With PBE+D4, we obtain for a two-dimensional structure of BiI2SbSe2 (space group P21/m, monoclinic) (number of layers: 2) a theoretical minimum direct energy gap of 1.404 eV. Calculations on a sheet of Hf2ZrTiS8 with SCAN (remark: doubtful: it includes the strain energy of another functional's geometry) yield a mixing enthalpy ΔH_mix with respect to Hf3TiS8 and Zr3TiS8 in the same 2D structure of 0.86 meV atom⁻¹. With PBE, we obtain for BaS12Sr7Zn4 (space group Pm, monoclinic) an average electron effective mass of 0.51 mₑ. With PBEsol, we obtain for the (11-20) surface of TiNbC2 (space group R-3m) (6.2 Å film) a WF of 3.98 eV. Calculations on the ilmenite nickel titanate (0001) surface (space group R-3, rhombohedral) (slab thickness = 18.1 Å) with PBEsol yield a WF of 6.77 eV. With PBE, we obtain for the FeMnNi (11-20) surface (space group P3m1, trigonal) (slab thickness = 3.7 Å) (remark: doubtful) a WF of 4.44 eV. Calculations on a neutral O interstitial (O_i) in IrO4Rh (space group Cmmm, orthorhombic) (simulation box of 24 atoms) with r2SCAN yield a N(E) within ~0.4 eV of EF of 0.447 states/eV per atom. Calculations on substitutional Sb on the S site (Sb_S) in cinnabar (mercury sulfide) (1 of 12 replaced) with PBEsol (remark: doubtful) yield an energy of substitution of 1.24 eV.